| crystal | space group | functional | result |
|---|---|---|---|
| Pt$_{5}$Ga$_{2}$ | Pnma | DFT (r2SCAN) | nearest-neighbour Pt–Ga distance 2.54 angstrom |
| BaCu$_{2}$Sn | R$\bar{3}$m | DFT (r2SCAN) | nearest-neighbour Cu–Sn distance 2.63 angstrom; nearest-neighbour Ba–Cu distance 3.18 angstrom |
| Ba$_{2}$Pd | R3m | r2SCAN+rVV10 | nearest-neighbour Ba–Pd distance 3.14 angstrom |
| Cu(BF4)2 | C2/m | r2SCAN+U+rVV10 | nearest-neighbour B–F distance 1.34 angstrom; nearest-neighbour Cu–F distance 1.95 angstrom |